MACE-MPA-0 (machine-learned potential) run on Li2GaScO4 [I-4], at the lattice parameters of Li2GaAlO4 finished: minimum optical phonon frequency ω_min at the Γ point (imaginary modes negative) = 203.7 cm⁻¹
RS-DDH run on CsScS2O8 [P-3m1] finished: theoretical minimum direct band gap = 8.443 eV